Calculated properties

In5NP3As(11-20) surface (#160), 6.1 Å thick film / WC / EA 4.27 eV
Hf2TiSi2 (#127), neutral silicon monovacancy, vs. pure elements, 30 atoms/cell / PBEsol / energy of formation 3.73 eV
VSnS2Se2 (#6) / LDA / electronic density of states near the Fermi level (within about 0.4 eV) 0.598 states/eV per atom / DOS spin polarization near EF 37.67 % / maximum local spin moment 0.783 Bohr magnetons
Sc4RhNi2Zn (R-3m), Ga substituting for Zn, 1 in 4 / HSE06 / electronic density of states near the Fermi level (within about 0.4 eV) 0.466 states/eV per atom